Ni6V2O11 (space group #148) was studied in r2SCAN+U, where its largest atomic moment equals 1.65 μB, its magnetisation equals 0.00 T and its lead of parallel spins over the best other order equals -56 meV per magnetic atom.